Computed values

Compound, Space group, System, Theory, Remark, Result
Hf2TiCN2, I4mm, +1% biaxial strain in the (001) plane, PBEsol, -, volume 11.2 Å³/atom
In3GaTe3Se, Immm, -, PET-OMAD-S (machine-learned potential), -, volume 26.9 Å³/atom
indium gallium arsenide (In3GaAs4), #160, (0001) plane strained biaxially by -0.8%, PBEsol, without LO-TO splitting, highest zone-center phonon 248 cm-1
AsF5, #87, at a pressure of 1 GPa, HSE06@PBE, -, calculated band gap 6.04 eV
MnCoFe6, Pmm2, at 8 GPa, PBEsol, -, longest distance from Mn to its first shell of neighbours 2.431 Å; change in volume -2.351 %
Cd2STe, Cm, +1% biaxial strain in the (010) plane, r²SCAN, -, volume 30.3 Å³/atom
Y6SiC2Pb, #123, -, revPBE, -, density of states at the Fermi level 0.427 states/eV per atom
Li2Mn3AsO8, #12, -, r²SCAN, -, largest spin moment on one atom 3.740 μB
GaAlPAs, #25, -0.8% uniaxial strain parallel to [010], PBEsol, -, lattice constant a 3.934 Å; lattice constant b 3.904 Å; lattice constant c 5.579 Å; density 3.926 g/cm³; mean distance to the nearest neighbour 2.390 Å; shortest distance from P to its first shell of neighbours 2.374 Å
ZrTi3O8, Cm, -, PBEsol, -, formation energy -3.23 eV/atom
BaZn3Mn4O12, Im-3, -, r²SCAN, -, magnetic moment 0.60 μB/atom
AlN, P63/mmc, -0.75% uniaxial strain along [11-20], PBE, -, lowest optical phonon at the zone centre (negative if imaginary) 180.3 cm⁻¹